Simulation summary

Compound, Symmetry, Method, net magnetization [Bohr magnetons per atom]
MnFe3Ni12, "P4/mmm, No. 123", hybrid DFT (HSE06), 1.47